First-principles data

SnCdHg2Se4 (space group I-42m)
functional: WC
remark: doubtful: it includes the strain energy of another functional's geometry
energy of mixing from SnHg3Se4 and SnCd3Se4 in the I-42m structure: 2.077 meV/atom